Calculated properties

| Compound | Case | Functional | Remark | Bond dissociation energy at 0 K [eV] |
|---|---|---|---|---|
| bond scission in a free Nb(NH2)3 molecule to form Nb(NH2)2 and NH2 | - | ωB97M-V//ωB97X-D3(BJ) | not checked against measurements | 3.91 |
| the gas-phase dissociation MoI → Mo + I | - | B2GP-PLYP-D3(BJ)//ωB97X-D3(BJ) | not checked against measurements; includes a large, rough spin-orbit shift | 2.74 |
| gas-phase dissociation α-terpinene → C9H13 (SMILES C[CH]C1=CC=C(C)CC1) + CH3 | parent molecule: 1-isopropyl-4-methyl-1,3-cyclohexadiene | PBE0-D3(BJ)//ωB97X-D3(BJ) | not checked against measurements | 2.65 |
| the gas-phase dissociation Ru(NMe2) → Ru + NMe2 | - | ωB97M-V//ωB97X-D3(BJ) | not checked against measurements; an atom's spin-orbit lowering may be too small | 2.33 |
| the gas-phase dissociation HfCl3(OH) → HfCl3 + OH | - | r²SCAN-D4//ωB97X-D3(BJ) | not checked against measurements | 5.67 |
| reaction GeH(OH)3(g) → Ge(OH)3(g) + H(g) | - | CCSD(T)//ωB97X-D3(BJ) | not checked against measurements | 3.60 |
| gas-phase dissociation TaMeCl → TaMe + Cl | - | CCSD(T)//ωB97X-D3(BJ) | not checked against measurements; a ground state's spin is unsure | 4.72 |
| gas-phase dissociation GaMe2(SiH3) → GaMe(SiH3) + CH3 | - | B2GP-PLYP-D3(BJ)//ωB97X-D3(BJ) | not checked against measurements | 3.08 |
| bond scission in a free Se(SiH3)2 molecule to form Se(SiH3) and SiH3 | - | ωB97M-V//ωB97X-D3(BJ) | not checked against measurements | 3.25 |
| reaction GeClI(g) → GeI(g) + Cl(g) | - | ωB97M-V//ωB97X-D3(BJ) | not checked against measurements | 3.94 |
| the gas-phase dissociation ZnMe(hfac) → Zn(hfac) + CH3 | hfac: hexafluoroacetylacetonato | r²SCAN-D4//ωB97X-D3(BJ) | not checked against measurements | 2.95 |
| Ti(SH)(g) dissociating to Ti(g) and SH(g) | - | B2GP-PLYP-D3(BJ)//ωB97X-D3(BJ) | not checked against measurements; a ground state's spin is unsure | 3.04 |
| gas-phase dissociation Sn(tBu)(NMe2)2 → Sn(NMe2)2 + tBu | - | B2GP-PLYP-D3(BJ)//ωB97X-D3(BJ) | not checked against measurements | 0.53 |
| reaction AlFI(g) → AlF(g) + I(g) | - | CCSD(T)//ωB97X-D3(BJ) | not checked against measurements | 1.37 |
| reaction RhBr(CO)(g) → Rh(CO)(g) + Br(g) | - | PBE0-D3(BJ)//ωB97X-D3(BJ) | not checked against measurements | 2.90 |
| the gas-phase dissociation TeHPh → TePh + H | - | B2GP-PLYP-D3(BJ)//ωB97X-D3(BJ) | not checked against measurements | 2.56 |
| reaction TeO2(g) → TeO(g) + O(g) | - | CCSD(T)//ωB97X-D3(BJ) | not checked against measurements | 3.91 |
| gas-phase dissociation InMe2(GeH3) → InMe(GeH3) + CH3 | - | ωB97M-V//ωB97X-D3(BJ) | not checked against measurements | 2.69 |
| gas-phase dissociation SiH2(OMe2) → SiH2 + Me2O | - | r²SCAN-D4//ωB97X-D3(BJ) | not checked against measurements | 0.91 |
| gas-phase dissociation B(tBu)Cl2 → B(tBu)Cl + Cl | - | B2GP-PLYP-D3(BJ)//ωB97X-D3(BJ) | not checked against measurements | 5.15 |
| reaction GeF2I2(g) → GeFI2(g) + F(g) | - | B2GP-PLYP-D3(BJ)//ωB97X-D3(BJ) | not checked against measurements | 4.93 |
| gas-phase dissociation Al(Me-amd) → Al + Me-amd | Me-amd: N,N'-dimethylacetamidinato | PBE0-D3(BJ)//ωB97X-D3(BJ) | not checked against measurements | 4.23 |
| gas-phase dissociation IrCp(PH3) → Ir(PH3) + Cp | - | r²SCAN-D4//ωB97X-D3(BJ) | not checked against measurements | 3.27 |
| the gas-phase dissociation GeMe2Et → GeMe2 + C2H5 | - | B2GP-PLYP-D3(BJ)//ωB97X-D3(BJ) | not checked against measurements; a structure keeps a stray imaginary mode | 1.91 |
| gas-phase dissociation SiMe3(O2CH) → SiMe2(O2CH) + CH3 | - | ωB97M-V//ωB97X-D3(BJ) | not checked against measurements | 3.96 |
| reaction CrO2F(g) → CrOF(g) + O(g) | - | ωB97M-V//ωB97X-D3(BJ) | not checked against measurements; unsure, as CCSD(T) disagrees | 4.24 |
| reaction WH2F3(g) → WHF3(g) + H(g) | - | CCSD(T)//ωB97X-D3(BJ) | not checked against measurements | 2.14 |
| the gas-phase dissociation AlMe3(OMe2) → AlMe2(OMe2) + CH3 | - | PBE0-D3(BJ)//ωB97X-D3(BJ) | not checked against measurements | 3.53 |
| gas-phase dissociation Ti(OMe)3(SMe) → Ti(OMe)3 + SMe | - | B2GP-PLYP-D3(BJ)//ωB97X-D3(BJ) | not checked against measurements | 3.03 |
| bond scission in a free Mo(CO)(PF3) molecule to form Mo(PF3) and CO | - | B2GP-PLYP-D3(BJ)//ωB97X-D3(BJ) | not checked against measurements; a ground state's spin is unsure | 2.11 |
| gas-phase dissociation TaCl(NMe2) → TaCl + NMe2 | - | CCSD(T)//ωB97X-D3(BJ) | not checked against measurements; a ground state's spin is unsure | 4.29 |
| reaction YCl3(PH3)(g) → YCl2(PH3)(g) + Cl(g) | - | CCSD(T)//ωB97X-D3(BJ) | not checked against measurements | 5.84 |